Computed values

r2SCAN meta-GGA run on In-Zn-O in the amorphous phase (In:Zn at. ratio 5:1), O atom (bonded to 4 In; 3.06 Å from the defect) at an O vacancy (charge +2; the missing O was bonded to 3 In; nearest metals In at 2.3 Å, In at 2.4 Å, In at 2.4 Å, In at 3.2 Å and In at 3.5 Å) (remark: not checked against measurements; a learned potential made the glass; without the cell's charged background, about 0.2 eV higher per unit of positive charge; with the core hole its sign may differ) finished: O 1s binding energy shift in the initial-state approximation, relative to the O mean in the pristine film = 0.25 eV, ΔE_B(O 1s, initial state) with respect to the same site in the defect-free cell = 0.18 eV
PBEsol ΔSCF on r2SCAN+rVV10 geometries run on hydroxylated monoclinic HfO₂ (1̄11) facet with 2.3 terminal OH and 2.3 μ-OH groups per nm², Nb atom (bonded to 5 Cl, and to O of the surface) of intact adsorbed NbCl5, adsorbed at a surface density of 0.76 × 10¹⁴ per cm² (remark: its lab check passed, but had no case like this; its calibration, in a metal, may not carry over; a bond of the surface opens; less sure, as electrons probably drifted into a level that the hole pulls down; less sure for a transition metal in a compound) finished: Nb 3d5/2 core ionization energy (relative to the vacuum level of the surface with no adsorbate, calibrated using one experimental peak) = 212.11 eV
HSE06 on r2SCAN geometries run on amorphous 2:1:3 indium-gallium-zinc oxide, In atom (bonded to 5 O at 2.09 to 2.24 Å), sample 7, generated by quenching, no defect introduced (remark: such values missed their lab check, which had only other elements; a learned potential made the glass) finished: ¹¹⁵In C_Q = 300 MHz
r2SCAN+rVV10 run on clean GaSb(110), neutral Cd atom on Ga's site, 1.58 nm² cell finished: bond-averaged d(Cd–host) for Cd in the surface atomic layer = 2.77 angstrom, bond length averaged over all bonds from a second-atomic-layer Cd atom to the host lattice = 2.81 angstrom, ⟨d(Cd–host)⟩ for Cd in atomic layer 3 = 2.75 angstrom, ⟨d(Cd–host)⟩, layer 4 = 2.75 angstrom, mean distance from cadmium in the sixth atomic layer to its bonded host neighbours = 2.74 angstrom
r2SCAN meta-GGA run on amorphous In-Ga-Zn oxide (In:Ga:Zn = 1:2:1), Ga atom (bonded to 5 O; 3.89 Å from the defect) at interstitial H (charge +1; as a hydroxyl; nearest metals Ga at 2.5 Å, In at 2.7 Å, In at 3.0 Å, Zn at 3.0 Å and Ga at 3.1 Å) (remark: not checked against measurements; a learned potential made the glass; without the cell's charged background, about 0.2 eV higher per unit of positive charge; with the core hole its sign may differ) finished: Ga 1s binding energy shift in the initial-state approximation, relative to the Ga mean in the pristine film = -0.29 eV, ΔE_B(Ga 1s, initial state) with respect to the same site in the defect-free cell = 0.09 eV
HISS run on H_i close to the Si(001)–Si₂N₂O boundary, 1.3 Å from interface 2 into the Si, q = +1: bonded to 2 Si, q = -1: bonded to 1 Si (remark: one site in one model; a metastable level in HSE06; the same calculation in HSE06 missed its lab check) finished: thermodynamic charge-state transition energy (+1/0) from the top of the silicon valence band = 1.02 eV, thermodynamic charge-state transition energy (0/-1) from the top of the silicon valence band = 0.98 eV
transition-state theory on RPBE with PBEsol's prefactor run on a single Zn adatom at a close-packed step of Ta(110) (remark: the same calculation in r2SCAN+rVV10 missed its lab check on barriers) finished: single-path rate of adatom descent at the step via the hopping mechanism at 25 °C = 4.2e+07 s⁻¹, single-path rate of adatom descent at the step via the hopping mechanism at 100 °C = 3.5e+08 s⁻¹, single-path rate of adatom descent at the step via the hopping mechanism at 250 °C = 3.9e+09 s⁻¹, single-path rate of adatom descent at the step via the hopping mechanism at 400 °C = 1.5e+10 s⁻¹
binary-encounter-Bethe (BEB) theory on G0W0 levels//ωB97X-D3(BJ) run on gaseous InMe3(OMe2), name: (dimethyl ether)trimethylindium (remark: not checked against measurements) finished: electron ionization (EI) cross-section peak energy = 74 eV
ωB97X-D3(BJ) run on gas-phase protolysis WH2Cp2 + CH3SH → WH2(CH3S)Cp + CpH finished: Δ_rS(298 K, 1 bar) = 24.2 J/(mol K), vibrational zero-point term in Δ_rH = -0.3 kJ/mol
optB86b-vdW on r2SCAN geometries run on vanadium aluminium carbide [P6₃/mmc], vacancy-mediated migration of Sn, on the Al sublattice, in a pair with one Al vacancy (remark: the same calculation in r2SCAN missed its lab check) finished: extrinsic diffusion activation energy (fixed vacancy concentration) = 0.44 eV
PBE0-D3(BJ)/SMD//B3LYP-D4 run on GeH₃-H + H₂SO₅ reaction (Ge–H oxidation, aqueous), 3 extra waters included explicitly, relative to the preassociated etchant at 1 M, single-step oxidation path (remark: this method missed its lab check) finished: ΔG(separated reactants → reactant complex) at 25 °C = 26.6 kJ/mol, transition-state Gibbs free energy relative to separated reactants, Ge-O and H-O formation, Ge-H and O-O cleavage and H transfer at 25 °C = 96.9 kJ/mol, ΔG of the product complex vs. separated reactants (25 °C) = -368.2 kJ/mol
r2SCAN ΔSCF on r2SCAN+rVV10 geometries run on hydroxylated α-Al2O3(0001), with 5.1 terminal OH and 5.1 bridging OH per nm², Si atom (in C3H9Si; bonded to 3 C, and to O of the surface) of the adsorbed product of the step O-H* + SiMe3(NMe2) → O-SiMe3* + HNMe2, coverage 0.73 per nm² (remark: its lab check passed, but had no case like this; the product may have lower forms) finished: Si 2p3/2 core ionization energy (relative to the vacuum level of the surface with no adsorbate, calibrated using one experimental peak) = 105.73 eV
transition-state theory on RPBE//r2SCAN+rVV10 run on Si0.5Ge0.5(100)-(2×1), with one Cl on each dimer atom, etch step Cl2(g) → 2 Cl (together on the site's own Si), with the surface's Ge-Si (the named bond) and Si-Cl parted, and Ge-Cl formed (the first reaction of Cl2 near the Si-Ge back bond of (*Ge)(*Si)SiCl2; once the site has reacted with 1 Cl2), 1.22 nm² cell (remark: r2SCAN+rVV10 missed its lab check on barriers; a higher saddle may lie on the way; another bond may react more easily; includes the strain of a crowded layer; one random arrangement of the alloy) finished: log10(rate/s⁻¹) per free site, from the gas at 1 Torr and 25 °C = -21.7, log10(rate/s⁻¹) per free site, from the gas at 1 Torr and 250 °C = -11.3, log10(rate/s⁻¹) per free site, from the gas at 1 Torr and 600 °C = -5.7
r2SCAN meta-GGA run on Na-substituted ZnTe (F-43m, Zn-site dopant fraction 6.25%, dopant concentration 1.1×10²¹ cm⁻³), neutral dopant repeated periodically, cell clamped at the dopant-free r2SCAN+rVV10 lattice, SO coupling ignored (remark: not checked against measurements) finished: E_VBM − E_F (pristine host, rigid bands, equal hole concentration) = 0.252 eV, Fermi-level DOS of the undoped crystal in the rigid-band approximation (RBA) at the same hole density p = 7e+21 per eV per cm³
optB88-vdW//rev-vdW-DF2 run on CpH(ads) → Cp(ads) + H(ads) on Cu(111) (remark: not checked against measurements) finished: reaction energy for separately adsorbed reactants and products = -0.33 eV
DD-PBE0 on HSE06 geometries run on 4H-carborundum, S–S defect pair (SC–SC), 4H polytype, charge +1, spin 1/2, on the hexagonal site of C and the quasi-cubic site of C, about Cs symmetry, nucleus: C with 4 Si at 1.84 to 1.89 Å, 1.84 Å from the atom with the most spin finished: isotropic ¹³C hyperfine coupling constant = 38.8 MHz, dipolar part of the ¹³C hyperfine interaction, (A∥ − A_iso)/2 = 1.27 MHz, Voronoi spin population of the atom = 0.031 electrons
r2SCAN ΔSCF on HSE06 geometries run on Al₂O₃ film on (0001)-oriented 4H-SiC, Al atom (bonded to 3 O at 1.81 to 1.90 Å, 1 C at 2.01 Å and 1 F at 2.15 Å; bonded to the added F; 1.0 Å into the amorphous Al2O3 from the interface at the C face (000-1) of 4H-SiC) at a C dangling bond (backed by three Si) with added F (charge 0; 0.4 Å into the 4H-SiC from the interface at the C face (000-1) of 4H-SiC) in a stack (remark: atoms' shifts narrowly missed their lab check; one small model of the interface; includes a wider rearrangement of the stack; the frozen core made Al's shifts 12% off in test molecules) finished: E_B − ⟨E_B⟩ for Al 2p (average taken inside the amorphous Al₂O₃ without the defect) = -0.07 eV
rev-vdW-DF2 run on PH₃ adsorbed on the clean RuO₂(110) surface, molecular adsorbate, areal density 0.85 nm⁻² (remark: the same calculation in r2SCAN+rVV10 missed its lab check; at best metastable, as a reacted form is lower in r2SCAN+rVV10) finished: energy of adsorption, negative when adsorption is favorable = -1.59 eV
HSE06 on r2SCAN geometries run on amorphous In-Ga-Zn oxide (In:Ga:Zn = 10:1:1), O atom (bonded to 3 In at 2.06 to 2.14 Å), defect-free, quenched sample 7 (remark: such values missed their lab check; a learned potential made the glass) finished: ¹⁷O C_Q = -4.08 MHz
DFT (PBEsol) run on Mo substituting on the Si site at the (211) twin interface in C11b-type WSi₂, 0.85 nm² per solute atom (remark: not checked against measurements) finished: Δ(2γ_int) per solute atom in the Rice-Wang model, solute in the as-cleaved position (negative = embrittling) = 0.52 eV
rev-vdW-DF2 run on adsorbed cyclo-CH₂CH₂CHCHCH₂CHCHCH on the (100) surface of rhodium (remark: some starts fell apart, so it may be short-lived) finished: minimum adsorbate–surface C–Rh distance = 2.12 angstrom, longest C–C bond in the adsorbed species = 1.53 angstrom
ωB97M-V/SMD//B3LYP-D4 with 12 explicit outer waters and a learned potential's vibrations run on aqueous conversion of [Pd(C2H6NO)(H2O)2]⁺ (square planar, singlet, ligand bound by 1 alcohol O and 1 amine N) to [Pd(C2H7NO)(OH)(H2O)]⁺ (square planar, singlet, ligand bound by 1 alcohol OH and 1 amine N, protonated at coordinated alcohol O), balanced by liquid water; ligand, in any protonation state: ethanolamine (remark: not checked against measurements; unsure by about 10 kJ/mol) finished: standard ΔG at 25 °C = 7.0 kJ/mol
transition-state theory on rev-vdW-DF2//r2SCAN+rVV10 run on α-cristobalite SiO2(101) with 4.9 single silanols per nm², reaction O-Hf(C5H5)2Me* + H2O → O-Hf(C5H5)2(OH)* + CH4 (co-reactant's ligand exchange; following O-H* + HfCp2Me2 → O-Hf(C5H5)2Me* + CH4; the grafted Hf is bonded to one O of the surface), 1.63 nm² cell (remark: r2SCAN+rVV10 missed its lab check on barriers; the saddle may be that of another motion) finished: log₁₀ of the first-order rate constant for reaction from the adsorbed state, in s⁻¹, at 300 °C = 4.9, log₁₀ of the first-order rate constant for reaction from the adsorbed state, in s⁻¹, at 400 °C = 6.0
HSE06 hybrid DFT run on alpha-quartz GeO2 [P3121], vacancy of Ge next to interstitial H, charge 0, spin 1/2, about C1 symmetry, nucleus: O with 1 O at 1.45 Å and 1 Ge at 1.81 Å, part of the defect, 2.93 Å from the atom with the most spin finished: ¹⁷O principal hyperfine coupling constant (smallest in magnitude) = 0.17 MHz, principal component of A(¹⁷O) with the second-largest magnitude = 0.33 MHz, largest-magnitude principal value of the ¹⁷O hyperfine tensor = -1.38 MHz, core contribution to the ¹⁷O Fermi contact term = 0.04 MHz
r2SCAN with a full core hole run on amorphous 2:3:1 indium-gallium-zinc oxide, O atom (neighbours In at 2.05 Å (which has 5 O), In at 2.08 Å (6 O), In at 2.13 Å (6 O)), pristine, quenched model 5, 1 eV broadening, energies calibrated against the measured ZnO peak (remark: not checked against measurements; a learned potential made the glass) finished: peak absorption cross section at the oxygen K edge (1st peak out of 3) = 0.96 Mb, cross section at the 2nd of 3 maxima in the O K-edge NEXAFS = 0.98 Mb, photoabsorption cross-section σ at the 3rd of 3 O K-edge peaks = 0.44 Mb
HSE06 hybrid DFT run on elemental silicon, Au–Na defect pair (Au(Si)–Naᵢ), total magnetic moment 0 μB for q = 0 and 1 μB for q = -1, metastable configuration at q = 0 (remark: the spin is unsure; a lower electronic state was found; such values missed their lab check) finished: full width at half maximum of the emission band at 0 K for electron capture at charge 0 = 0.08 eV
RPBE run on •Si≡Si3 defect near the HfO₂/Si(001) interface, 0.7 Å into the Si from interface 2, the lower (001) face of Si against HfO2, total charge 0, reaction: Si-H + NH3 → Si-NH2 + H2 (remark: one path at one site in one model; an end point may not be fully relaxed; not checked against measurements) finished: energy of the initial state with respect to a lone neutral passivated site and a free NH₃ molecule = 0.32 eV
r2SCAN+rVV10//rev-vdW-DF2 run on the reaction Ti(N(CH3)2)2Cl* → Ti(N(CH3)2)2* + Cl* on Si/Ti-terminated Ti5Si3(0001) (remark: this method puts whole depositions too far uphill; run without spin, with rev-vdW-DF2's change with spin added; the program warned about an electronic state) finished: reaction energy for separately adsorbed reactants and products = -0.42 eV
r2SCAN+rVV10 run on oxygen vacancy near the interface of germanium (001) with GeO₂, 1.9 Å into the amorphous GeO2 from interface 1, total charge 0, reaction: Ge-Ge + HF → Ge-F + H-Ge (remark: one path at one site in one model; an end point may not be fully relaxed; not checked against measurements) finished: E_a,fwd = 1.78 eV
r2SCAN-D4//ωB97X-D3(BJ) run on reactant complex of the gas-phase reaction Hf(CH3O)(MeCp)2(CH3) + Si(O)(OSiH3)2 → Hf(OSi(OSiH3)2(cyclo[C(CH3)CHCHCHCH]))(CH3O)(MeCp)(CH3), singlet; second reactant: a molecular model of a silanone, which is an Si=O; surface modeled: silica (remark: not checked against measurements) finished: enthalpy relative to the separated reactants at 298 K = -27.9 kJ/mol
r2SCAN+rVV10 run on a single Zr adatom at a close-packed step of Pt(100) (remark: this method missed its lab check on metal adatoms; the program warned about an electronic state; one such structure, met by chance) finished: atomic adsorption energy with respect to the isolated atom, once incorporated into or reconstructing the surface = -9.900 eV
r2SCAN with half a core hole run on amorphous 1:1:4 indium-gallium-zinc oxide, O atom (of those within 4 Å) whose 1s level changes most at an O vacancy (charge 0) (remark: such values missed their lab check; a learned potential made the glass; some sites may ionize in a larger cell; some sites include a lasting rearrangement of the glass) finished: 25-site average of the O K-shell photoabsorption threshold E_th (0.25 Mb crossing, 1 eV smearing, calibrated to the experimental ZnO peak position) = 531.65 eV, photon energy at which the O K-edge absorption cross-section rises to 0.25 Mb (lowest of 25 sites, 1 eV broadening, calibrated on the experimental ZnO peak) = 530.98 eV, maximum O K-edge absorption onset over 25 sites (cross-section threshold 0.25 Mb, 1 eV broadening, calibrated to the measured ZnO peak) = 532.52 eV, site-to-site variation in the oxygen K-edge onset (1σ, 25 sites) = 0.42 eV, photon energy at which the O K-edge cross-section first reaches 0.25 Mb, averaged over the 5 sites bonded to 1 Ga and 3 Zn (1 eV broadening, calibrated to the measured ZnO peak) = 532.11 eV, photon energy at which the O K-edge cross-section first reaches 0.25 Mb, averaged over the 3 sites bonded to 2 In and 2 Zn (1 eV broadening, calibrated to the measured ZnO peak) = 531.31 eV